Cd2HgSr (#63), O_i by r²SCAN → binding energy of one added O atom 3.03 eV, volume that one added O atom takes up 13.8 Å³, change of the cell's net moment with one O atom added 0.00 μB
V3TiC (#62), O_i by r²SCAN → binding energy of one added O atom 5.35 eV, volume that one added O atom takes up 3.2 Å³, change of the cell's net moment with one O atom added 0.00 μB
Zr3RuO (Cmcm), interstitial O by r²SCAN → binding energy of one added O atom 4.02 eV, volume that one added O atom takes up 8.2 Å³, change of the cell's net moment with one O atom added 0.00 μB
KBaFeO3 (Cmce), interstitial O by r²SCAN+U → binding energy of one added O atom -0.04 eV, volume that one added O atom takes up 6.2 Å³, change of the cell's net moment with one O atom added 0.00 μB, size of the change of volume on adding one O atom 6.25 Å³
AgCu7 (#47), O_i by r²SCAN → binding energy of one added O atom 0.22 eV, volume that one added O atom takes up 11.0 Å³, change of the cell's net moment with one O atom added 0.00 μB
Co7Fe9 (#221), O_i by r²SCAN (remark: with a doubt in its output) → binding energy of one added O atom 0.06 eV
Sc3RhO (Cmcm), interstitial O by r²SCAN → binding energy of one added O atom 5.24 eV, volume that one added O atom takes up 8.5 Å³, change of the cell's net moment with one O atom added 0.00 μB
Fe2O3 (Ia-3), interstitial O by r²SCAN+U → binding energy of one added O atom -1.57 eV, volume that one added O atom takes up 8.0 Å³, change of the cell's net moment with one O atom added 0.00 μB, size of the change of volume on adding one O atom 7.98 Å³
Bi2PdZr6 (#189), O_i by r²SCAN → binding energy of one added O atom 4.80 eV, volume that one added O atom takes up 8.2 Å³, change of the cell's net moment with one O atom added 0.00 μB
SnAg5Mg2 (#55), O_i by r²SCAN → binding energy of one added O atom 2.36 eV, volume that one added O atom takes up 9.7 Å³, change of the cell's net moment with one O atom added 0.00 μB
Y8Si11 (#44), O_i by r²SCAN → binding energy of one added O atom 4.24 eV, volume that one added O atom takes up 7.1 Å³, change of the cell's net moment with one O atom added 0.00 μB
Sn2Ni9Nb (#123), O_i by r²SCAN → binding energy of one added O atom 0.65 eV, volume that one added O atom takes up 10.4 Å³, change of the cell's net moment with one O atom added 0.00 μB
Hg2Cd2ZnTe5 (I-4m2), interstitial O by r²SCAN+rVV10 → binding energy of one added O atom 0.55 eV, volume that one added O atom takes up 7.8 Å³, change of the cell's net moment with one O atom added 0.00 μB
Ni4Sc5Si6 (#71), O_i by r²SCAN → binding energy of one added O atom 3.34 eV, volume that one added O atom takes up 7.3 Å³, change of the cell's net moment with one O atom added 0.00 μB
Li5As4 (#12), O_i by PBEsol → binding energy of one added O atom 2.39 eV, volume that one added O atom takes up 8.1 Å³, change of the cell's net moment with one O atom added 0.00 μB
nickel nitride (Ni3N) (#182), O_i by r²SCAN → binding energy of one added O atom -0.16 eV, volume that one added O atom takes up 9.8 Å³, change of the cell's net moment with one O atom added 3.32 μB